Simulation summary

ZnInON in Pca21 / HSE06 / calculated E_gap 1.34 eV
InSiTe3 in R-3 / r2SCAN+rVV10 / crystallographic density Dx 5.58 g cm⁻³ / energy relative to competing phases -39 meV/atom / E_coh per atom 3.29 eV atom⁻¹
Nb3B2 in P4/mbm, (201) surface / r2SCAN / WF 4.20 eV; vs observed: Nb3B2 (P4/mbm): work function 3.35 eV (extrapolated to 0 K from linear high-temperature dependence)
ZnGa2GeN4 in I-42m / the Bethe-Salpeter equation for an X-ray absorption spectrum (on r2SCAN's bands) / N K-edge XANES first-peak cross section (BSE) 3.19 Mb